amorphous In–Ge–Se (17 at.% In, 23 at.% Ge and 60 at.% Se) / r2SCAN+rVV10 (remark: a learned potential made the glass) / mass density: 4.903 g/cm³ / elastic modulus: 25.5 GPa / average atomic coordination: 3.10 / average bond distance: 2.546 Å / formation energy: -0.347 eV atom⁻¹
Co–Si–B glass (66 at.% Co, 19 at.% Si and 15 at.% B) / r2SCAN (remark: a learned potential made the glass) / mass density: 7.560 g/cm³ / average atomic coordination: 11.9 / average bond distance: 2.422 Å / formation energy: -0.109 eV atom⁻¹
amorphous AlMgON (38.8 at.% Al, 3.8 at.% Mg, 48.2 at.% O and 9.2 at.% N) / r2SCAN+rVV10 (remark: a learned potential made the glass) / mass density: 3.039 g/cm³ / elastic modulus: 158 GPa / mean coordination of the cations: 4.38 / average bond distance: 1.838 Å / formation energy: -2.85 eV atom⁻¹
amorphous silicon magnesium oxide (Mg/(Si+Mg) = 0.24) / r2SCAN (remark: a learned potential made the glass) / low-frequency dielectric constant: 4.91
amorphous hafnium barium oxide (Ba/(Hf+Ba) = 0.31) / r2SCAN (remark: a learned potential made the glass) / low-frequency dielectric constant: 15.7
amorphous As22In17S61 / r2SCAN (remark: a learned potential made the glass) / low-frequency dielectric constant: 11.6
amorphous Ga45Zn36In19 oxide / r2SCAN+rVV10 (remark: a learned potential made the glass) / mass density: 5.772 g/cm³ / elastic modulus: 106 GPa / mean coordination of the cations: 4.65 / average bond distance: 1.985 Å / formation energy: -1.81 eV atom⁻¹
amorphous SiAlON (24.3 at.% Si, 16.9 at.% Al, 28.8 at.% O and 30 at.% N) / r2SCAN+rVV10 (remark: a learned potential made the glass) / mass density: 2.913 g/cm³ / elastic modulus: 181 GPa / mean coordination of the cations: 4.12 / average bond distance: 1.762 Å / formation energy: -2.03 eV atom⁻¹
amorphous silicon aluminum boron calcium oxide (Al/(Si+Al+B+Ca) = 0.26, B/(Si+Al+B+Ca) = 0.21, Ca/(Si+Al+B+Ca) = 0.15) / r2SCAN (remark: a learned potential made the glass) / low-frequency dielectric constant: 5.95
amorphous SiBaAlBON (31.1 at.% Si, 2.2 at.% Ba, 1.9 at.% Al, 1.9 at.% B, 49.1 at.% O and 13.9 at.% N) / r2SCAN (remark: a learned potential made the glass) / low-frequency dielectric constant: 5.68
amorphous titanium niobium bismuth tellurium oxide (Ti/(Ti+Nb+Bi+Te) = 0.4, Nb/(Ti+Nb+Bi+Te) = 0.11, Bi/(Ti+Nb+Bi+Te) = 0.08) / r2SCAN (remark: a learned potential made the glass) / low-frequency dielectric constant: 25.7
amorphous As35Ge35Se30 / r2SCAN (remark: a learned potential made the glass) / low-frequency dielectric constant: 17.3